Calculated properties

| Crystal | Method | Rashba parameter at the conduction band minimum (HSE06) [eV Å] | Fraction of the CBM spin texture along a single axis (HSE06) [%] | HSE06 overall share of conduction-band-edge spins along a single axis [%] | Valley splitting Δ$_{v}$ of the valence band edge at the HSE06 level [meV] | E$_{g}$^dir − E$_{g}$ (HSE06+SOC) [eV] |
|---|---|---|---|---|---|---|
| tetragonal lead tellurite | HSE06 with spin-orbit coupling | 0.57 | 44 | 44 | 0.000 | 0.29 |